DFT results

ZnO(10-10) (wurtzite, clean surface), Ti atom (in Cl2Ti; bonded to 2 Cl, and to 4 O of the surface) of the adsorbed product of the step TiCl3* → TiCl2* + Cl* (earlier: TiCl4 dissociates at its bond to Cl), at a coverage of 0.75/nm² | r²SCAN on r²SCAN+rVV10 geometries (remark: the product may have lower forms; less sure, as electrons probably drifted into a level that the hole pulls down) | Bader charge on Ti in the core-hole state, including the charge of the hole: 1.96 e | adsorbate Bader electron gain in the core-hole state (overstates charge transfer): 1.02
Nb [Im-3m], Y diffusion by exchange with a vacancy, on the Nb sublattice, in a pair with one Nb vacancy | RPBE on r²SCAN geometries (remark: not checked against measurements) | Em (3D): 0.89 eV | highest saddle-point energy for solute jumps, relative to the most stable solute–vacancy pair: 0.09 eV | Eb(solute–vacancy), with Eb > 0 for attraction: 0.93 eV
clean AlN(10-10) surface, ordered monolayer of the carboxylic acid C7H6O2 (R-COOH → RCOO* + H*, R = phenyl, H* on a surface anion), packing density 4.32 molecules/nm², 2 per supercell | BEEF-vdW on rev-vdW-DF2 geometries (remark: not checked against measurements) | monolayer formation energy per molecule from the uncoated substrate and the vapor (negative values favorable): -4.10 eV
diamond cubic Si, Au_{Si}-Fe_{i} complex, charge 0, spin 3/2, about Cs symmetry, nucleus: Fe with 9 Si at 2.40 to 2.91 Å and 1 Au at 2.56 Å, part of the defect and with the most spin | PBEsol on HSE06 geometries (remark: another electronic state than HSE06's; not a gapped ground state in this method) | atomic spin population (Voronoi partitioning): 2.052 electrons
vaporization of solid HgI2 to HgI2(g), layer structure, SG P42/nmc, 8 f.u./primitive cell | rev-vdW-DF2 (remark: this method missed its lab check on differences between like compounds; probably too high, as the crystal has no thermal expansion or disorder) | solid-to-vapor entropy change at 1 bar and 298 K: 153 J/(mol K)
wurtzite GaN, In_{Ga}-Mn_{Ga} complex, charge 0, spin 2, about Cs symmetry, nucleus: Ga with 4 N at 1.93 to 1.96 Å, 3.23 Å from the atom with the most spin, mean of 2 alike | HSE06 (remark: the isotropic part lacks core polarization) | Fermi contact term for ⁶⁹Ga: 17.8 MHz | axial hyperfine coupling constant b of ⁶⁹Ga (with A∥ = a + 2b): 1.34 MHz
HfZrO4 [Pc], Sc on Hf's site next to interstitial H, net spin 1 μB at charge -1 and 0 μB at charge -2 | r2SCAN (remark: one charge is never the lowest (negative U); the host also self-traps holes; such energies were too low in their lab check) | vertical optical emission energy, defect to valence band, charge -2 before capture: 0.29 eV
HfC [Fm-3m], Na_{i} center | r2SCAN | q_Bader(Na): 0.69 e | local magnetic moment on Na: 0 μ_B | relaxation volume ΔV_rel: 16.6 Å3 | closest Na-C contact: 2.13 Å | closest Na-Hf contact: 2.28 Å
m-ZrO2, N_{O}-Sr_{Zr} complex, net charge -1, at the O lattice position having 3 Zr atoms 2.05 to 2.16 Å away | r2SCAN | q_Bader(O) averaged over 2 atoms 3.1 Å from the defect center: -1.35 e | Bader effective charge of an individual O atom at a distance of 3.5 Å from the defect center: -1.37 e | Bader effective charge of an individual Zr atom at a distance of 3.5 Å from the defect center: 2.64 e | Bader effective charge of an individual Zr atom at a distance of 3.8 Å from the defect center: 2.63 e | q_Bader(O) averaged over 2 atoms 3.9 Å from the defect center: -1.35 e
amorphous In-Ga-Zn oxide (In:Ga:Zn = 1:1:4), In atom (with a share of the trapped electrons; neighbours O at 2.10, 2.17, 2.25 and 2.38 Å; nearest metal In at 2.81 Å; 2.42 Å from the defect) at an O vacancy holding one H (charge -1; as H on metal; the missing O was bonded to 1 In, 1 Ga and 2 Zn; nearest metals Ga at 1.9 Å, Zn at 2.1 Å, In at 2.4 Å, Zn at 2.6 Å and In at 3.3 Å) | r2SCAN (remark: a learned potential made the glass; it may ionize in a larger cell; metals trap two of the electrons, and in HSE06 such forms are almost never as stable as charge +1) | change in s-orbital occupation in the atomic sphere relative to the same atom in the defect-free structure: 0.19
amorphous InGaZnO_x (In/Ga/Zn molar ratio 1/1/2), In atom (bonded to 6 O; to 5 O without the defect; 3.43 Å from the defect) at an O vacancy (charge +2; the missing O was bonded to 4 In; nearest metals In at 2.3 Å, In at 2.4 Å, In at 2.4 Å, Zn at 2.8 Å and In at 3.3 Å) | r2SCAN (remark: such values missed their lab check, which had only other elements; a learned potential made the glass; includes a lasting rearrangement of the glass; the sign means little, as η is near 1) | ¹¹⁵In quadrupolar coupling constant C_Q: 259 MHz | quadrupolar asymmetry parameter ηQ: 0.92
amorphous gallium-zinc oxide (2:1 Ga:Zn), H atom (neighbours Ga at 1.54 Å (which has 3 O), Zn at 1.98 Å (4 O); nearest O at 2.37 and 2.54 Å) at an O vacancy with one H 3.5 Å away (charge -1; as H on metal; the missing O was bonded to 2 Ga and 1 Zn; the metals nearest to the vacant site are Ga at 1.3 Å, Ga at 1.8 Å, Zn at 2.1 Å, Ga at 3.2 Å and Ga at 3.5 Å) | HSE06 on r²SCAN geometries (remark: such values missed their lab check, which had only other elements; a learned potential made the glass; metals trap two of the electrons) | NQCC C_Q for ²H: 0.079 MHz | quadrupolar asymmetry parameter ηQ: 0.18
OH⁻-induced splitting of the Si–N bond of the water-solvated silicon nitride cluster SiF3-NHSi(NH2)3, explicit solvation by 3 further H2O, 1 mol dm⁻³ etchant, by an associative mechanism | r²SCAN-D4/SMD//B3LYP-D4 (remark: this method missed its lab check; the change with temperature is unreliable; ωB97M-V's Si-N barriers are far below those from measured etch rates) | log10 k (Eyring, per bond, k in s⁻¹, 80 °C, 1 M etchant): 5.4
breaking of the Al-As bond in a cluster model of AlAs, Al(OH)2(H2O)-AsH2, on reaction with HBr in the aqueous phase, direct reaction with 1 M pre-associated etchant without forming an adduct, 3 extra explicit solvent waters | LC-ωPBE-D3(BJ)/SMD//B3LYP-D4 (remark: this method missed its lab check; includes the metal's uptake of water; the metal may hold too few waters) | ΔGRC relative to isolated reactants (T = 25 °C): -24.4 kJ/mol | Gibbs free energy change from the isolated reactants to the first transition state, which involves hydrogen transfer, at 25 °C: 15.7 kJ/mol | free energy of the intermediate with respect to the isolated reactants at 25 °C (bond unbroken, no new group on the metal center except water): -71.6 kJ/mol | Gibbs energy of TS II relative to the separated reactants, Al–Br bond formation and Al–As bond cleavage, 25 °C: -38.3 kJ/mol | relative free energy of the product complex (PC) at 25 °C, with the sum of the isolated reactants set to zero: -84.0 kJ/mol
bare Ru(0001), band of the twist of CH2 bonded to C and three Ru (one mode per cell) at the reacting site before the step ZnEt* → Zn* + Et* (earlier: ZnEt2 dissociates at its bond to Et), 1.0 nm² cell | rev-vdW-DF2 (remark: not checked against measurements) | IR intensity per cell with the field normal to the surface: 0.0 km/mol
aqueous [Mn(C6H4O2)2(H2O)]²⁻, distorted trigonal bipyramidal, sextet, ligand bound by 4 phenolic O; ligand, in any protonation state: catecholate | B3LYP-D4/C-PCM with no outer waters | O–H bond length for the most positively charged H: 0.970 Å | zero-point vibrational energy (ZPVE): 511.6 kJ/mol | Mn coordination number: 5
zinc-blende InP [F-43m], Ag on In's site, net spin 2 μB at charge 0 and 1 μB at charge -1 | HISS (remark: such values missed their lab check) | vertical emission energy for radiative electron capture at charge state 0: 1.13 eV | vertical defect-to-conduction-band transition energy, initial charge -1: 1.45 eV | vertical optical emission energy, defect to valence band, charge -1 before capture: 0.28 eV | E_opt (vertical), hole photoionization to the valence band from charge 0: 0.59 eV
monoclinic Ga2O3, Ge_{Ga}-Zn_{Ga} complex, charge +1, spin 1/2, on the Ga site with 4 O at a mean 1.84 Å and the Ga site with 4 O at a mean 1.84 Å, about C1 symmetry, nucleus: Zn with 4 O at 1.87 to 2.01 Å, part of the defect, 2.01 Å from the atom with the most spin | PBEsol on HSE06 geometries (remark: the isotropic part lacks core polarization) | isotropic hyperfine coupling constant of ⁶⁷Zn: -11.4 MHz | b(⁶⁷Zn) (hyperfine convention A∥ = a + 2b): -2.38 MHz
MoSe2 (2H polytype, P63/mmc) containing 3.2×10²⁰ F atoms per cm³ on 1% of its Se lattice sites, bulk layered crystal, periodic array of neutral dopants, at the undoped r2SCAN+rVV10 lattice, site symmetry m | r²SCAN+rVV10 (remark: not checked against measurements; another form is close in energy, and other methods may prefer it) | average distance from F to its nearest neighbors: 2.334 Å | smallest interatomic separation between F and its nearest neighbors (NN): 2.164 Å | longest F nearest-neighbor bond length: 2.675 Å | F displacement from the substitutional site: 0.48 Å | total magnetization per dopant atom: 1 μ_B | mean bond distance between the atom to be replaced and its first neighbours in the perfect host crystal: 2.530 Å
aqueous-phase Ga(OH)F(H2O)-OGa(OH)2(H2O), before reaction begins at the bond denoted by the dash | B3LYP-D4/C-PCM | Ga-O bond distance (bond to the leaving group): 1.920 Å
(CH3)2NNH2 adsorbed on Rh(111) with a precoverage of 9.9 CO nm⁻², simulation cell of 1.01 nm² in the surface plane | RPBE//rev-vdW-DF2 (remark: the same calculation in rev-vdW-DF2 missed its lab check on clean surfaces) | ΔE_ads (negative for stable adsorption): 0.71 eV | change in adsorption energy relative to the clean surface (positive = weaker binding): 1.07 eV
GaAlSb2 [P-4m2], In on Al's site, an ordered alloy | DD-RSH-CAM | only stable charge state: 0.00 e
Ga at the coincidence-lattice interface between Cu(111) and Si-terminated 3C-SiC(111), substitution at the most compressed Cu site, coverage one solute per 0.72 nm², 13 and 9 surface cells matched, relative rotation 13.9°, SiC strained -1.4% and -1.4% | r2SCAN (remark: not checked against measurements; an idealized interface, with no sites tried inside the SiC) | segregation energy ΔE_seg from a bulk Cu substitutional site (negative if bound): 0.01 eV
bixbyite In2O3, H_{i}-O_{i} complex, μ_tot(q = +2) = 1 μB, μ_tot(q = +1) = 0 μB, q = +2 in a metastable atomic configuration | DD-r²SCAN (remark: the pair isn't bound at some charges; such values missed their lab check) | vertical emission energy for radiative electron capture at charge state +2: 1.17 eV